First-principles data

Task: estimate the r²SCAN result for interstitial H in Ta2NbB6 (P6/mmm).
Answer: binding energy of an extra hydrogen atom to the host lattice -2.54 eV, excess volume of the cell with one added H atom over the pristine cell 2.8 Å3 and M$_{tot}$(host cell + one H atom) − M$_{tot}$(host cell) 0.00 μ_B

Q: What does r²SCAN give for interstitial H in Lu15In4ZrN20 (R3m)?
A: The binding energy of an extra hydrogen atom to the host lattice is -1.18 eV, the excess volume of the cell with one added H atom over the pristine cell is 4.2 Å3 and the M$_{tot}$(host cell + one H atom) − M$_{tot}$(host cell) is 0.00 μ_B.

Task: estimate the r²SCAN result for interstitial H in Zn19Hf3Zr16NbN40 (Cm).
Answer: binding energy of an extra hydrogen atom to the host lattice 2.15 eV

Q: What does r²SCAN give for interstitial H in Pt3AgSn4 (P-3m1)?
A: The binding energy of an extra hydrogen atom to the host lattice is -0.72 eV, the excess volume of the cell with one added H atom over the pristine cell is 3.8 Å3 and the M$_{tot}$(host cell + one H atom) − M$_{tot}$(host cell) is 0.00 μ_B.

Task: estimate the PBEsol result for a hydrogen interstitial defect (H$_{i}$) in C$_{26}$Th$_{6}$Zr$_{21}$ (Fm$\bar{3}$m, No. 225).
Answer: binding energy of an extra hydrogen atom to the host lattice 0.76 eV, excess volume of the cell with one added H atom over the pristine cell 3.9 Å3 and M$_{tot}$(host cell + one H atom) − M$_{tot}$(host cell) 0.00 μ_B

Task: estimate the r²SCAN result for a hydrogen interstitial defect (H$_{i}$) in Fe$_{7}$Rh$_{6}$ (R$\bar{3}$, No. 148) (remark: in a cell of 26 atoms).
Answer: binding energy of an extra hydrogen atom to the host lattice -0.59 eV and excess volume of the cell with one added H atom over the pristine cell 2.7 Å3

Task: estimate the r²SCAN result for interstitial H in TaB (Pnma).
Answer: binding energy of an extra hydrogen atom to the host lattice -0.87 eV, excess volume of the cell with one added H atom over the pristine cell 2.0 Å3 and M$_{tot}$(host cell + one H atom) − M$_{tot}$(host cell) 0.00 μ_B

Q: What does r²SCAN give for interstitial H in YRh2P2 (I4/mmm)?
A: The binding energy of an extra hydrogen atom to the host lattice is -1.30 eV, the excess volume of the cell with one added H atom over the pristine cell is 4.3 Å3 and the M$_{tot}$(host cell + one H atom) − M$_{tot}$(host cell) is 0.00 μ_B.

Q: What does r²SCAN give for a hydrogen interstitial defect (H$_{i}$) in Fe$_{9}$Sn$_{5}$ (P$\bar{6}$m2, No. 187) (remark: in a cell of 14 atoms)?
A: The binding energy of an extra hydrogen atom to the host lattice is -0.03 eV and the excess volume of the cell with one added H atom over the pristine cell is 2.0 Å3.

Q: What does r²SCAN give for a hydrogen interstitial defect (H$_{i}$) in Au$_{4}$Cd$_{2}$In (I4/mmm, No. 139)?
A: The binding energy of an extra hydrogen atom to the host lattice is -0.65 eV, the excess volume of the cell with one added H atom over the pristine cell is 10.3 Å3 and the M$_{tot}$(host cell + one H atom) − M$_{tot}$(host cell) is 0.00 μ_B.

Q: What does r²SCAN give for a hydrogen interstitial defect (H$_{i}$) in GeMoSi (Cmcm, No. 63)?
A: The binding energy of an extra hydrogen atom to the host lattice is -1.20 eV, the excess volume of the cell with one added H atom over the pristine cell is 3.9 Å3 and the M$_{tot}$(host cell + one H atom) − M$_{tot}$(host cell) is 0.00 μ_B.

Task: estimate the revTPSS result for a hydrogen interstitial defect (H$_{i}$) in C$_{2}$TaTi (I4$_{1}$/amd, No. 141) (remark: in a cell of 16 atoms).
Answer: binding energy of an extra hydrogen atom to the host lattice -1.66 eV and excess volume of the cell with one added H atom over the pristine cell 2.8 Å3

Q: What does r2SCAN+rVV10 give for a hydrogen interstitial defect (H$_{i}$) in AsB$_{2}$P (Pna2$_{1}$, No. 33) (remark: may include the filling of a band)?
A: The binding energy of an extra hydrogen atom to the host lattice is -2.27 eV.

Task: estimate the r²SCAN result for a hydrogen interstitial defect (H$_{i}$) in GePtSn (P2$_{1}$, No. 4).
Answer: binding energy of an extra hydrogen atom to the host lattice -0.37 eV, excess volume of the cell with one added H atom over the pristine cell 5.2 Å3 and M$_{tot}$(host cell + one H atom) − M$_{tot}$(host cell) 0.00 μ_B

Q: What does r²SCAN give for a hydrogen interstitial defect (H$_{i}$) in MoN$_{7}$Ta$_{6}$ (P$\bar{6}$, No. 174)?
A: The binding energy of an extra hydrogen atom to the host lattice is -1.36 eV, the excess volume of the cell with one added H atom over the pristine cell is 2.8 Å3 and the M$_{tot}$(host cell + one H atom) − M$_{tot}$(host cell) is 0.00 μ_B.

Q: What does r2SCAN+rVV10 give for a hydrogen interstitial defect (H$_{i}$) in BiNb$_{15}$Sb$_{10}$Ta$_{3}$Te$_{31}$ (P3m1, No. 156)?
A: The binding energy of an extra hydrogen atom to the host lattice is -1.01 eV, the excess volume of the cell with one added H atom over the pristine cell is 4.5 Å3 and the M$_{tot}$(host cell + one H atom) − M$_{tot}$(host cell) is 0.00 μ_B.